Calculated properties

1. hafnon (hafnium(IV) silicate), (F_O + N_O) complex, charge -1, spin 1/2, about Cs symmetry, nucleus: Hf with 1 N at 2.08 Å, 6 O at 2.11 to 2.32 Å and 1 F at 2.29 Å, 3.37 Å from the atom with the most spin: r2SCAN on HSE06 geometries (remark: this charge is never the stable one; the isotropic part lacks core polarization) isotropic ¹⁷⁷Hf hyperfine coupling a 30.3 MHz, axial ¹⁷⁷Hf hyperfine coupling b (A∥ = a + 2b) 1.46 MHz